{"formula": "c-C(O)CCHCHCHCCHCH/Rh(100)", "xc": "rev-vdW-DF2", "remark": "this method missed its lab check", "formation energy (against H2O(g), CH4(g) and H2(g)) [eV]": 8.14}